Simulation summary

- metal-ferroelectric-metal stack of (001)-oriented P4mm KNbO3 and Ag(001) electrodes at zero bias, 17 cation planes thick, ending in NbO2, fcc Ag strained to fit the film, started as one domain, polarity named as it started, at the interface that the polarization points away from: r²SCAN+rVV10 (remark: not checked against measurements; the film split into two opposed domains, so its polarization and field are only means) 2D density of O(film)···Ag(electrode) close contacts 12.7 per nm², minimum distance between O in the film and Ag in the electrode 2.48 Å, mean separation of film O and electrode Ag atoms in contact across the interface 2.48 Å, 2D density of Nb(film)···Ag(electrode) close contacts 25.4 per nm², minimum distance between Nb in the film and Ag in the electrode 3.37 Å, mean separation of film Nb and electrode Ag atoms in contact across the interface 3.37 Å